{"formula": "Sc3SiSe", "sg": "P21/m, No. 11", "xc": "DFT-r2SCAN", "states at the Fermi level [per eV per atom]": 0.81}
{"formula": "NaScGe2Cl8", "sg": "P-1", "xc": "DFT-HSE06", "calculated least direct gap [eV]": 4.04, "calculated band gap with spin-orbit coupling [eV]": 3.99}